With r2SCAN, we obtain for Y₃PbC (Pm-3m) (relaxed using the r2SCAN functional) a ballistic-limit conductance per cross-sectional area, current crossing the (001) plane of 0.357 ×10¹⁵ S/m², a ballistic-limit conductance per cross-sectional area, current crossing the (110) plane of 0.337 ×10¹⁵ S/m² and a ballistic-limit conductance per cross-sectional area, current crossing the (111) plane of 0.335 ×10¹⁵ S/m².